formula  space group  theory  result
CdRh2O4  Fd-3m  hybrid DFT (HSE06)  computed electronic band gap 2.75 eV
FeGaTeO6  P-31c  r2SCAN, at 300 K with vibrations  r2SCAN volume at room temperature including vibrational effects 10.68 Å^3/atom
ordered HgTe₀.₈Se₀.₂  R3m, #160  DFT (r2SCAN)  bulk modulus B 41 GPa
BiKP₂S₆  P2₁, #4  DFT (r2SCAN)  ε_STH − ε_VBM 1.52 eV; self-trapped hole (STH) binding energy 0.47 eV
DyPtIn intermetallic  P-62m, #189  DFT (r2SCAN)  G 36 GPa; elastic modulus 97 GPa
Sc17VB36  R-3m  DFT (r2SCAN)  density ρ 3.74 g/cm³; decomposition energy ΔE_d (compound minus competing phases) 6 meV atom⁻¹; crystal binding energy relative to isolated atoms 6.38 eV atom⁻¹; DOS at E_F 0.28 per eV per atom
Cu₂SeCl  I-42d, #122  DFT (r2SCAN)  computed electronic band gap 0.00 eV
Sb₃AsTe₆  R3m, #160  DFT (r2SCAN)  G 15 GPa; elastic modulus 36 GPa